compound	symmetry	system	method	result
Sn<sub>2</sub>In<sub>3</sub>Au<sub>3</sub>	Pmm2	(110) surface, 4.8 Å thick layer	WC	work function 4.4 eV
CuAg<sub>3</sub>	P4/nmm	(100) surface, 5.7 Å thick layer	r2SCAN+D3(BJ)-ATM	calculated band gap 0.0 eV
Pb<sub>7</sub>S<sub>4</sub>Se<sub>3</sub>	P1	tellurium dopant on a selenium site (site 2 of 3), 1/6 substitution	optB88-vdW	calculated widest gap near the Fermi level 0.264 eV; calculated gap between filled and empty levels 0.264 eV
Zn<sub>7</sub>Cu<sub>2</sub>La<sub>3</sub>	C2/m	(100) surface, 8.8 Å thick layer	HSE06	density of states within about 0.2 eV of the Fermi level 0.561 states/eV per atom
layered RhLiO<sub>2</sub>	R-3m	(11-20) surface, 6.1 Å thick layer	r2SCAN	surface energy 2.2 J/m²
Al<sub>3</sub>Cu<sub>2</sub>NiY<sub>3</sub>	P-62m	(10-10) surface, 6.0 Å thick layer	HSE06	calculated band gap 0.0 eV
SrPb2V2O8	R-3m	-	PET-MAD-S 1.6+D3(BJ) (machine-learned potential)	elastic constant C11 95.29 GPa; elastic constant C12 89.90 GPa; elastic constant C13 73.80 GPa; elastic constant C33 183.7 GPa; elastic constant C44 1.44 GPa; highest zone-centre vibration of the computed cell 864.9 cm⁻¹
FeFr<sub>3</sub>F<sub>6</sub>	Fm-3m	(110) surface, 6.8 Å thick layer	r2SCAN+rVV10	ionization potential 5.5 eV
GaAl<sub>2</sub>P<sub>3</sub>	C2/m	-	optB88-vdW	density of states within about 0.4 eV of the Fermi level 0.393 states/eV per atom
Ni<sub>2</sub>Co<sub>2</sub>Ge<sub>3</sub>Si<sub>5</sub>	Cm	-	PET-OMat-S (machine-learned potential)	shear modulus (Hill average) 41.30 GPa; Young's modulus (Hill average) 113.1 GPa; Poisson's ratio (Hill average) 0.369
Au<sub>2</sub>Nb	P6/mmm	-	WC	density of states within about 0.4 eV of the Fermi level 0.368 states/eV per atom
Pd<sub>9</sub>Nb<sub>2</sub>Sb	P4/mmm	neutral antimony-on-palladium antisite defect (site 1 of 4), supercell of 24 atoms	r2SCAN	mean outward shift of the defect site's first shell of neighbours 0.024 Å; largest shift of a host atom 0.042 Å